Task: estimate the DFT-r2SCAN result for Si8Se3S [Cm] (remark: doubtful: it includes the strain energy of another functional's geometry).
Answer: ΔE_mix vs. Cmcm Si2Se and Cmcm Si2S -0.051 meV per atom